Cs2MnBr5 (P4/mmm) by r²SCAN+U -> largest atomic moment 4.01 μB, magnetisation 0.00 T, lead of parallel spins over the best other order -32 meV per magnetic atom
CrVO4-III by r²SCAN+rVV10 -> largest atomic moment 2.33 μB, magnetisation 0.00 T, lead of parallel spins over the best other order -19 meV per magnetic atom; vs lab value: ordered moment 2.1 μB (CrVO4 type, for Cr, neutron diffraction)